First-principles data

* Sc3MoO6 (R-3): HSE06 net spin moment 0.0 μB/atom
* Ni8P3 (R-3c): r2SCAN+rVV10 mass per unit volume 8.16 g/cm³, energy above the convex hull of competing phases -1 meV atom⁻¹, energy of cohesion 5.01 eV per atom, N(EF) 0.37 per eV per atom
* SnSr2O4 (P4_2/ncm): Boltzmann equation in r2SCAN fractional contribution of intermode tunnelling to κph at room temperature from the phonon Boltzmann equation in r2SCAN 23.53 %, max-to-min anisotropy ratio of the phonon thermal conductivity at room temperature from r²SCAN BTE calculations 1.63, lattice contribution to the thermal conductivity along the least conducting axis at room temperature, calculated by solving the BTE with the r²SCAN functional 1.68 W/(m·K), mean ratio of phonon line width to phonon frequency at room temperature (DFT-BTE, r2SCAN) 4.36 %, mean phonon thermal conductivity at room temperature calculated with the r2SCAN functional 2.39 W/(m·K)
* ordered Sb2Se0.75S2.25 (P-1): r2SCAN+rVV10 bulk modulus B0 29 GPa
* Mg3Fe8Al (P3m1): r2SCAN, with independent particles extinction coefficient κ of the film at a wavelength of 365 nm 2.71, refractive index n of the film at 365 nm 1.72
* SnP3 (R-3m): PBEsol net spin moment 0.0 μB/atom
* Mg2HgZn2Se5 (I-4m2): HSE06 mean atomic volume 26 Å^3/atom
* CsZnPO4 (Pna21): r²SCAN net spin moment 0.0 μB/atom
* InNbHf2 (Cmcm), (010) slab: r²SCAN work function 4.6 eV
* SnPt6Sc (P4/mmm): r²SCAN mass per unit volume 17.28 g/cm³, energy above the convex hull of competing phases -3 meV atom⁻¹, energy of cohesion 5.94 eV per atom, N(EF) 0.52 per eV per atom
* ordered Sr0.25Ca0.75O (R-3m): r²SCAN ΔEf -3.1 eV per atom
* Ba4HfO6 (R-3c): r²SCAN ΔEf -3.1 eV per atom
* Mn2BiO6 (P-31m): r2SCAN+U maximum local magnetic moment 2.56 μ_B, magnetization 0.00 T, energy of the lowest non-ferromagnetic order relative to the ferromagnetic state -11 meV per magnetic atom
* LaTi2O5 (Pmmn): r²SCAN mass per unit volume 4.84 g/cm³, energy above the convex hull of competing phases 62 meV atom⁻¹, energy of cohesion 6.87 eV per atom
* YbTe (Fm-3m): HSE06 calculated Eg 1.1 eV [experimental value: band gap = 2.0 eV]
* (C2H7ON4)(C2N3) (C2/c): r2SCAN+rVV10 mass per unit volume 1.57 g/cm³, energy above the convex hull of competing phases 115 meV atom⁻¹, energy of cohesion 4.62 eV per atom
* glaserite-type MoTl2O4: r2SCAN+rVV10 net spin moment 0.0 μB/atom
* AlLa3Te6 (Cmc2_1): strained cells' stresses (r2SCAN+rVV10) longitudinal modulus M passed to AMSET 64 GPa
* monoclinic ScOF (P21/c): Boltzmann equation in r2SCAN fractional contribution of intermode tunnelling to κph at room temperature from the phonon Boltzmann equation in r2SCAN 6.96 %, lattice thermal conductivity anisotropy κ_max/κ_min at room temperature (r2SCAN) 1.45, lowest directional κL at room temperature (r2SCAN) 6.48 W/(m·K), average frequency-normalised phonon broadening at room temperature at the r2SCAN level 1.9 %, Tr(κL)/3 at room temperature from DFT (r2SCAN) and the Boltzmann transport equation 8.02 W/(m·K)
* Cr4SiS8 (F-43m): r²SCAN ΔEf -0.9 eV per atom
* Li2CsBS3 (Pnma): r²SCAN net spin moment 0.0 μB/atom
* CuAsO4 (C2/c): r²SCAN modulus of rigidity (G) 23 GPa, Young's modulus 56 GPa
* FeCu3Na4O8 (R-3m): r2SCAN+U average linear thermal expansivity at room temperature from a full QHA calculation with r2SCAN+U 15.0 ppm/K, absolute ratio of negative- to positive-Grüneisen mode contributions to thermal expansion at room temperature, calculated with r²SCAN+U 0.00 %
* V3O7 (I4/mmm): r²SCAN polarization-dependent reflectance difference (633 nm) 2 points, imaginary part of the interband dielectric function averaged over 800–2500 nm 2.0, average C_abs/V of a small sphere in water (λ = 700–1350 nm) 5.3 μm² per μm³, average C_abs/V of a small sphere in water (λ = 400–700 nm) 5.2 μm² per μm³
* Ga2CaSb2O7 (R32): TASK TASK-calculated energy separation between the lowest direct gap and the fundamental gap 0.17 eV
* perovskite CrYO3: HSE06 maximum IR mode intensity calculated with HSE06 668 km/mol per formula unit, volume-normalised total infrared band strength at the HSE06 level 83.05 km/mol per Å³, strongest IR line intensity normalized to the sum of all IR intensities, calculated with HSE06 15 %, highest Γ-point phonon frequency without LO–TO splitting (HSE06) 718 cm-1
* CaAl9ZrO15(BO3) (P63/m): r²SCAN phonon thermal conductivity κph in the direction where it is highest, from the Boltzmann equation with r2SCAN at room temperature 8.46 W/(m·K)
* Ca4ZnO5 (I4): r²SCAN mass per unit volume 3.91 g/cm³, energy above the convex hull of competing phases 60 meV atom⁻¹, energy of cohesion 5.24 eV per atom
* BiTaO4 (Pnna): AMSET without the carriers' screening of phonons (r2SCAN's bands fitted to HSE06's, with spin-orbit coupling) fraction of hole scattering due to polar phonons in the pure crystal at 600 K 98 %, thermoelectric power factor (PF) anisotropy ratio, best/worst axis, with hole doping optimized for the best axis (AMSET, T = 600 K) 1.4, peak thermoelectric power factor (PF) for holes along the most favorable axis calculated with AMSET at 600 K 4.6 μW/(cm K²), hole conductivity σp from AMSET (10¹⁹ holes/cm³, 600 K) 2 S/cm, AMSET-calculated mobility at 600 K for a hole concentration of 10¹⁹ cm⁻³ 1 cm²/(V s)
* SnCd2SiP4 (I-4): r2SCAN+rVV10 mean atomic volume 23 Å^3/atom
* CdGaSbTe (R3m), temperature: 300: r2SCAN+rVV10 r2SCAN BTE lattice thermal conductivity along c at room temperature 6.08 W/(m·K)
* NbThC2 (R-3m): PBEsol with the coupling to phonons Sommerfeld constant γ 5.99 mJ/(mol K²)